DFT (r2SCAN) predicts that cleavage along a (100) plane doped with Li at Cu sites in Cu (copper) [Fm-3m, cubic] (lithium sheet concentration 3.92/nm², equivalent to 1 in every 4 primitive planar cells, neutral supercell, split at an interlayer distance of 1.79 Å) (remark: not checked against measurements) has a change in the rigid work of separation per Li atom (from the pure crystal's) of -0.46 eV, a peak traction (in rigid separation) of 20.7 GPa and a relative change in the peak traction (from the pure crystal's) of -12.0 %.